Calculated properties

compound & space group & case & method & remark & ratio to the clean film's ballistic conductance (along the same crystal direction) \\
\hline
molybdenum & #229 & suspended (100)-oriented film, 0.63 nm in thickness,, 4 atomic layers, with 10.1 H atoms/nm² adsorbed in an ordered layer on the top face, 300 K, current along [001] & r²SCAN & not checked against measurements; for the clean film: magnetic here, unlike the bulk, perhaps spuriously; for the clean film: functionals differ widely on its moments & 0.898 \\
elemental rhodium & #225 & suspended (111)-oriented film, 1.1 nm in thickness,, 5 atomic layers, with 8 Cl atoms/nm² adsorbed in an ordered layer on the top face, 300 K, current along [1-21] & r²SCAN & not checked against measurements; the adsorbed atoms are so close that they probably repel and overlap; for the clean film: magnetic here, unlike the bulk, perhaps spuriously; for the clean film: functionals differ widely on its moments & 0.887 \\
tantalum(III) nitride & #187 & suspended (0001)-oriented film, 0.72 nm in thickness,, 5 atomic layers, both faces Ta-terminated, with 6.7 Cl atoms/nm² adsorbed in an ordered layer on the top face, 300 K, current along [11-20] & r²SCAN & not checked against measurements; a slightly lower magnetic state may exist; the adsorbed atoms are so close that they probably repel and overlap; for the clean film: magnetic here, unlike the bulk, perhaps spuriously; for the clean film: functionals differ widely on its moments; for the clean film: not relaxed again in its lowest spin state; for the clean film: another spin state competes & 0.759 \\
MoSi2 & I4/mmm & free-standing 0.78 nm thick (001) film, 6 atomic layers, both faces Si-terminated and cut 1.29 Å above the next Mo layer, with 9.7 F atoms/nm² adsorbed in an ordered layer on the top face, 300 K, current along [010] & RPBE on rescaled r2SCAN geometries & not checked against measurements; for the clean film: very sensitive to the Fermi level & 1.67 \\
iridium & #225 & suspended (110)-oriented film, 1.09 nm in thickness,, 8 atomic layers, with 9.5 N atoms/nm² adsorbed in an ordered layer on the top face, 300 K, current along [1-10] & PBEsol + non-self-consistent spin-orbit coupling on rescaled r2SCAN geometries & not checked against measurements; for the clean film: a lower magnetic state may have been missed; for the clean film: functionals differ widely on its moments & 0.988 \\
molybdenum monophosphide & #187 & suspended (0001)-oriented film, 0.8 nm in thickness,, 5 atomic layers, both faces Mo-terminated, with 5.5 N atoms/nm² adsorbed in an ordered layer on the top face, 300 K, current along [1-100] & PBEsol + non-self-consistent spin-orbit coupling on rescaled r2SCAN geometries & not checked against measurements; for the clean film: functionals differ widely on its moments & 0.475 \\
nickel monoaluminide & #221 & suspended (100)-oriented film, 0.72 nm in thickness,, 5 atomic layers, both faces Al-terminated, with 6.1 N atoms/nm² adsorbed in an ordered layer on the top face, 300 K, current along [011] & RPBE on rescaled r2SCAN geometries & not checked against measurements; for the clean film: a slightly lower magnetic state may exist & 0.673 \\
cobalt monosilicide & #198 & suspended (100)-oriented film, 0.66 nm in thickness,, 12 atomic layers, both faces Co/Si-terminated and cut 0.87 Å above the next Co/Si layer, with 5.2 H atoms/nm² adsorbed in an ordered layer on the top face, 300 K, current along the more conductive in-plane <100> axis & PBEsol on rescaled r2SCAN geometries & not checked against measurements; for the clean film: functionals differ widely on its moments & 1.02 \\
niobium monoarsenide & #109 & suspended (100)-oriented film, 0.69 nm in thickness,, 4 atomic layers, with 2.4 H atoms/nm² adsorbed in an ordered layer on the top face, 300 K, current along [010] & PBEsol + non-self-consistent spin-orbit coupling on rescaled r2SCAN geometries & not checked against measurements; a slightly lower magnetic state may exist; for the clean film: a slightly lower magnetic state may exist & 0.801 \\
nickel monosilicide & #62 & suspended (001)-oriented film, 0.84 nm in thickness,, 12 atomic layers, both faces Si-terminated and cut 0.59 Å above the next Ni layer, with 5.9 N atoms/nm² adsorbed in an ordered layer on the top face, 300 K, current along [010] & PBEsol on rescaled r2SCAN geometries & not checked against measurements; for the clean film: a slightly lower magnetic state may exist & 1.08 \\
titanium disilicide & #70 & suspended (001)-oriented film, 1.07 nm in thickness,, with a the shortest axis and c the longest, 5 atomic layers, with 5.1 N atoms/nm² adsorbed in an ordered layer on the top face, 300 K, current along [100] & r²SCAN & not checked against measurements; for the clean film: magnetic here, unlike the bulk, perhaps spuriously; for the clean film: functionals differ widely on its moments & 0.965 \\
ruthenium monoaluminide & #221 & suspended (110)-oriented film, 1.9 nm in thickness,, 9 atomic layers, with 7.9 N atoms/nm² adsorbed in an ordered layer on the top face, 300 K, current along [001] & r²SCAN & not checked against measurements; for the clean film: magnetic here, unlike the bulk, perhaps spuriously; for the clean film: functionals differ widely on its moments & 0.882 \\